We ran r²SCAN on a Zn atom (bonded to 4 O; 2.42 Å from the defect) at interstitial H (charge +1; as a hydroxyl; nearest metals Zn at 2.4 Å, Zn at 2.4 Å, Zn at 2.6 Å, Zn at 2.6 Å and In at 2.7 Å) in amorphous indium zinc oxide with an atomic In:Zn ratio of 1:5 (remark: such values missed their lab check; a learned potential made the glass) and found that its ⁶⁷Zn C_Q is -14.2 MHz and its asymmetry η_Q of the quadrupole coupling tensor is 0.41.

When a Zn atom (bonded to 4 O; to 5 O without the defect; 2.53 Å from the defect) at interstitial H (charge -1; as H on metal; nearest metals Zn at 1.7 Å, Zn at 1.7 Å, Zn at 2.5 Å, Zn at 2.7 Å and In at 3.0 Å) in amorphous mixed oxide of indium, gallium and zinc in the atomic proportions 2:1:3 is calculated with LAK on r2SCAN geometries (remark: such values missed their lab check; a learned potential made the glass; usually not the lowest form at this charge; includes a lasting rearrangement of the glass), the ⁶⁷Zn C_Q is 30.5 MHz.

When a Zn atom (bonded to 5 O at 1.94 to 2.43 Å) in amorphous Ga-Zn oxide (Ga:Zn = 1:2) (defect-free, quenched sample 6) is calculated with r²SCAN (remark: such values missed their lab check; a learned potential made the glass), the ⁶⁷Zn C_Q is 15.4 MHz and the asymmetry η_Q of the quadrupole coupling tensor is 0.87.

When a Zn atom (bonded to 4 O; 2.99 Å from the defect) at an O vacancy (charge 0; the missing O was bonded to 2 Ga and 1 Zn; nearest metals Zn at 1.5 Å, Ga at 1.6 Å, Ga at 2.5 Å, Zn at 3.0 Å and Ga at 3.3 Å) in amorphous Ga-Zn oxide (Ga:Zn = 1:1) is calculated with HSE06 on r2SCAN geometries (remark: such values missed their lab check; a learned potential made the glass), the ⁶⁷Zn C_Q is 39.3 MHz.

We ran r²SCAN on a Zn atom (bonded to 4 O; 3.70 Å from the defect) at an O vacancy with one H 2.3 Å away (charge -1; as H on metal; the missing O was bonded to 1 Ga and 3 Zn; the metals nearest to the vacant site are Zn at 1.3 Å, Ga at 1.5 Å, Zn at 2.0 Å, Zn at 2.4 Å and Zn at 3.5 Å) in amorphous gallium zinc oxide with an atomic Ga:Zn ratio of 1:5 (remark: such values missed their lab check; a learned potential made the glass; metals trap two of the electrons, and in HSE06 such forms are almost never as stable as charge +1) and found that its ⁶⁷Zn C_Q is 22.0 MHz and its asymmetry η_Q of the quadrupole coupling tensor is 0.44.

When a Zn atom (bonded to 3 O; to 4 O without the defect; 2.32 Å from the defect) at interstitial H (charge -1; as a hydroxyl; nearest metals Zn at 2.3 Å, Zn at 2.3 Å, Zn at 2.6 Å, Zn at 2.7 Å and In at 2.8 Å) in amorphous mixed oxide of indium, gallium and zinc in the atomic proportions 1:3:6 is calculated with HSE06 on r2SCAN geometries (remark: such values missed their lab check; a learned potential made the glass; metals trap two of the electrons, and in HSE06 such forms are almost never as stable as charge +1), the ⁶⁷Zn C_Q is -15.0 MHz.

We ran LAK on r2SCAN geometries on a Zn atom (bonded to 3 O; 3.89 Å from the defect) at interstitial H (charge +1; as a hydroxyl; nearest metals Zn at 2.3 Å, Zn at 2.5 Å, In at 2.6 Å, In at 2.9 Å and Zn at 2.9 Å) in amorphous indium zinc oxide with an atomic In:Zn ratio of 1:3 (remark: such values missed their lab check; a learned potential made the glass; includes a lasting rearrangement of the glass) and found that its ⁶⁷Zn C_Q is 55.6 MHz.

We ran HSE06 on r2SCAN geometries on a Zn atom (bonded to 4 O; 2.84 Å from the defect) at an O vacancy (charge +2; the missing O was bonded to 2 In and 2 Zn; nearest metals In at 2.3 Å, In at 2.5 Å, Zn at 2.5 Å, Zn at 2.7 Å and Zn at 2.8 Å) in amorphous mixed oxide of indium, gallium and zinc in the atomic proportions 5:1:3 (remark: such values missed their lab check; a learned potential made the glass; includes a lasting rearrangement of the glass) and found that its ⁶⁷Zn C_Q is 18.4 MHz.

We ran r²SCAN on a Zn atom (bonded to 4 O; 3.26 Å from the defect) at an O vacancy holding one H (charge +1; as H on metal; the missing O was bonded to 2 Ga and 1 Zn; nearest metals Ga at 1.7 Å, Zn at 1.8 Å, Ga at 3.0 Å, Zn at 3.3 Å and Ga at 3.5 Å) in amorphous gallium zinc oxide with an atomic Ga:Zn ratio of 2:1 (remark: such values missed their lab check; a learned potential made the glass) and found that its ⁶⁷Zn C_Q is 24.0 MHz and its asymmetry η_Q of the quadrupole coupling tensor is 0.18.

We ran HSE06 on r2SCAN geometries on a Zn atom (bonded to 5 O; 3.49 Å from the defect) at interstitial H (charge -1; as H on metal; nearest metals Zn at 1.9 Å, In at 1.9 Å, Zn at 1.9 Å, Zn at 3.2 Å and Zn at 3.2 Å) in amorphous indium zinc oxide with an atomic In:Zn ratio of 1:2 (remark: such values missed their lab check; a learned potential made the glass; usually not the lowest form at this charge; includes a lasting rearrangement of the glass) and found that its ⁶⁷Zn C_Q is 24.4 MHz.

We ran HSE06 on r2SCAN geometries on a Zn atom (bonded to 5 O; 2.83 Å from the defect) at interstitial H (charge +1; as a hydroxyl; nearest metals Zn at 2.4 Å, In at 2.5 Å, In at 2.6 Å, In at 2.7 Å and Zn at 2.8 Å) in amorphous indium zinc oxide with an atomic In:Zn ratio of 2:1 (remark: such values missed their lab check; a learned potential made the glass) and found that its ⁶⁷Zn C_Q is -11.6 MHz.